DFT results

- Sc<sub>4</sub>InN<sub>5</sub>(100) (space group C2/m), 13.8 Å film: LDA (remark: doubtful: it includes the strain energy of another functional's geometry) E<sub>surf</sub> 3.47 J/m^2
- brookite (titanium dioxide), (010) surface, 9.2 Å film: PBEsol E<sub>surf</sub> 1.00 J/m^2; vs expt.: TiO2 (brookite, Pbca): mean surface energy = 1 J/m² (calorimetry)
- Fe (iron) (space group Fm-3m), (111) surface, 5.9 Å film: PBE (remark: doubtful) E<sub>surf</sub> 2.66 J/m^2; vs expt.: Fe (α (bcc), Im-3m): mean surface energy = 2.2 J/m²
- Ru2CoNi (space group Pmmm), (110) surface, 8.4 Å film: SevenNet-l3i5 (machine-learned potential) E<sub>surf</sub> 2.07 J/m^2
- Cu2Sb-type diiron arsenide(100), 9.2 Å film: MACE-MPA-0 (machine-learned potential) E<sub>surf</sub> 1.15 J/m^2
- Al3B2P2As3 (space group R3m), (11-20) surface, 3.7 Å film: PBE E<sub>surf</sub> 0.51 J/m^2
- PtNiTe<sub>2</sub>(10-10) (space group P-3m1), 3.6 Å film: PBE E<sub>surf</sub> 0.32 J/m^2
- B2NP (space group R3m), (11-20) surface, 7.2 Å film: PET-OMat-S (machine-learned potential) E<sub>surf</sub> 0.49 J/m^2